First-principles data

cubic AlNbO$_6$PbSr (F-43m, no. 216) was studied in DFT-HSE06, where its enthalpy of formation equals -2.7 eV/atom.
hexagonal Cd$_4$PdSr (P-6m2, no. 187) was studied in HISS+SOC, where its calculated bandgap equals 0.0 eV.
MgSiN2 (P3m1) was studied in DFT-r2SCAN, where its calculated bandgap equals 2.1 eV. In the lab, MgSiN2 (Pna21) shows a band gap of 5.6 eV (X-ray emission and absorption).
tetragonal LaSn$_2$Y (P4/mmm, no. 123) was studied in r²SCAN+SOC (remark: doubtful), where its average Fermi velocity equals 2.995 10⁵ m/s.
Within HSE12s, Fe9Sn2Si (Immm) (remark: doubtful: it relaxed to a cell whose proportions differ from the given one's by over 8%) is found to have a mean atomic volume of 14 Å^3/atom.
Within DFT-HSE06, tetragonal GeLi$_2$MoN$_4$ (I-4, no. 82) (+2% biaxial strain in the (001) plane, other dimensions held) is found to have an avg. NN distance r$_{NN}$ of 1.930 angstrom, a d$_{min}$(Ge–first shell) of 1.856 angstrom and a longest center-to-vertex distance in the Ge coordination polyhedron of 1.856 angstrom.
CsRbHgTe (F-43m) was studied in DFT-HSE06, where its strong optical absorption onset E$_{onset}$ at 10 μm⁻¹ equals 2.694 eV, its reflectance at 589 nm equals 20.57 %, its RI at 589 nm equals 2.660, its RI at 193 nm equals 2.162 and its extinction coefficient at 193 nm equals 0.953.
KAg3SnSe4 (P-43m) was studied in DFT-PBEsol, where its m$_e$* equals 0.20 mₑ.
Within DFT-r2SCAN, tetragonal Co$_2$NiRuSi$_8$ (P4/mmm, no. 123) (+3% biaxial strain in the (001) plane, other dimensions held) is found to have a density of states N(E) averaged over approximately E$_F$ ± 0.4 eV of 0.369 states/eV per atom, a strain energy of 27.79 meV/atom and a half-trace of the in-plane stress tensor (compression negative) of 10.36 GPa.
tetragonal Al$_6$As$_2$P$_3$Sb (P-4m2, no. 115) was studied in DFT-PBEsol, where its frequency of the lowest Γ-point optical mode (negative values denote imaginary frequencies) equals 56.04 cm⁻¹.
Within SCAN+rVV10, thortveitite-type cadmium pyrovanadate is found to have an enthalpy of formation of -2.2 eV/atom.
Within DFT-HSE06, triclinic MoTaW$_8$ (P-1, no. 2) (remark: without LO-TO splitting) is found to have a highest phonon wavenumber at q = 0 (without LO–TO splitting) of 262 cm⁻¹.
rhombohedral MoRu$_3$Si$_4$ (R3, no. 146) was studied in SevenNet-l3i5 (machine-learned potential), where its bulk modulus equals 151 GPa.
Within rVV10, trigonal Hf$_2$S$_3$Se$_3$Zr (P3m1, no. 156) is found to have a mean atomic volume of 24 Å^3/atom.
orthorhombic OS$_2$Y$_2$ (Cmc2$_1$, no. 36) was studied in r²SCAN+D3(BJ) (remark: doubtful), where its cell length b equals 14.58 angstrom.
orthorhombic Pt$_2$Ti (Immm, no. 71) was studied in DFT-HSE06, where its frequency of the lowest Γ-point optical mode (negative values denote imaginary frequencies) equals 92.19 cm⁻¹.